Compound & Space group & Case & Functional & E − E(P1 order, 54% unlike pairs) [meV/atom] \\
\hline
SrAs$_2$Se$_3$S & P1 & P1-ordered, unlike-pair fraction 41% & DFT-HSE06 & 6.329 \\
Si4AsN3O2 & P1 & P1 order with 46% unlike pairs & MACE-MPA-0 (machine-learned potential) & 0.000 \\